DFT results

harmonic transition-state theory on rev-vdW-DF2 gives the loss of one H atom from adsorbed CH2CC to the Ru(10-15) surface, leaving CHCC* and H* (remark: this method missed its lab check on barriers) a 200 °C forward rate constant, log10(k/s⁻¹) of 5.6, a 300 °C forward rate constant, log10(k/s⁻¹) of 7.0, a 400 °C forward rate constant, log10(k/s⁻¹) of 8.0 and a log10 of the backward rate constant in site⁻¹ s⁻¹ at 300 °C and unit coverages of 6.8.
harmonic transition-state theory on optB88-vdW//rev-vdW-DF2 predicts that the reaction Mo(CH2CHCH2)Cp(CO)2* → MoCp(CO)2* + CH2CHCH2* on Mo(110) precovered with 1.7 (Cp) per nm² (periodic surface cell of 1.75 square nanometres) (remark: the same calculation in rev-vdW-DF2 missed its lab check on clean surfaces' barriers; an adsorbed state may be short-lived; no saddle, as the path falls straight to the products; may be too fast, as any rise to the separated fragments isn't counted) has a 200 °C forward rate constant, log10(k/s⁻¹) of 12.6, a 300 °C forward rate constant, log10(k/s⁻¹) of 12.7 and a 400 °C forward rate constant, log10(k/s⁻¹) of 12.7.
harmonic transition-state theory on r²SCAN+rVV10//rev-vdW-DF2 predicts that the reaction NiCl* + H* → Ni* + HCl* on Ni/Si-terminated NiSi(111) (remark: the same calculation in rev-vdW-DF2 missed its lab check on barriers) has a lg(k_f/s⁻¹) at 200 °C, site-normalised, unit coverages of -11.2, a lg(k_f/s⁻¹) at 300 °C, site-normalised, unit coverages of -6.9, a lg(k_f/s⁻¹) at 400 °C, site-normalised, unit coverages of -3.8 and a log10 of the backward rate constant in site⁻¹ s⁻¹ at 300 °C and unit coverages of 9.3.
harmonic transition-state theory on RPBE//rev-vdW-DF2 gives the loss of one H atom from adsorbed BHF to the Rh(211) surface, leaving BF* and H* (remark: the saddle is mainly another motion than the bond's breaking) a 200 °C forward rate constant, log10(k/s⁻¹) of 12.7, a 300 °C forward rate constant, log10(k/s⁻¹) of 12.7, a 400 °C forward rate constant, log10(k/s⁻¹) of 12.7 and a log10 of the backward rate constant in site⁻¹ s⁻¹ at 300 °C and unit coverages of 1.6.
harmonic transition-state theory on r²SCAN+rVV10//rev-vdW-DF2 gives the reaction SiCl3N(CH3)2* → SiCl2N(CH3)2* + Cl* on Si-terminated NiSi2(111) (remark: the same calculation in rev-vdW-DF2 missed its lab check on barriers) a 200 °C forward rate constant, log10(k/s⁻¹) of 2.4, a 300 °C forward rate constant, log10(k/s⁻¹) of 3.9, a 400 °C forward rate constant, log10(k/s⁻¹) of 5.0, a log10 of the backward rate constant in site⁻¹ s⁻¹ at 300 °C and unit coverages of -4.6 and a log10 of the reaction probability per incident gas molecule at 300 °C of -8.5.
harmonic transition-state theory on RPBE//rev-vdW-DF2 gives the elementary step CH2NH2* → CHNH2* + H* at the Al/Ir-terminated (110) surface of IrAl a 200 °C forward rate constant, log10(k/s⁻¹) of 7.0, a 300 °C forward rate constant, log10(k/s⁻¹) of 8.0, a 400 °C forward rate constant, log10(k/s⁻¹) of 8.7 and a log10 of the backward rate constant in site⁻¹ s⁻¹ at 300 °C and unit coverages of 2.6.
harmonic transition-state theory on rev-vdW-DF2 gives the reaction Ti(NH)I4* → Ti(NH)I3* + I* on N/Ti-terminated TiN(100) (remark: this method missed its lab check on barriers; the barrier may be too low, as DFT didn't follow the whole path) a 200 °C forward rate constant, log10(k/s⁻¹) of 9.7, a 300 °C forward rate constant, log10(k/s⁻¹) of 10.2, a 400 °C forward rate constant, log10(k/s⁻¹) of 10.5 and a log10 of the backward rate constant in site⁻¹ s⁻¹ at 300 °C and unit coverages of 0.5.
harmonic transition-state theory on r²SCAN+rVV10//rev-vdW-DF2 gives the elementary step CH3CH(CH3)NH2* → CH3CH(CH3)NH* + H* at the Al/Ni-terminated (110) surface of NiAl (remark: the same calculation in rev-vdW-DF2 missed its lab check on barriers) a 200 °C forward rate constant, log10(k/s⁻¹) of 3.3, a 300 °C forward rate constant, log10(k/s⁻¹) of 5.0, a 400 °C forward rate constant, log10(k/s⁻¹) of 6.2, a log10 of the backward rate constant in site⁻¹ s⁻¹ at 300 °C and unit coverages of 4.2 and a log10 of the reaction probability per incident gas molecule at 300 °C of -1.5.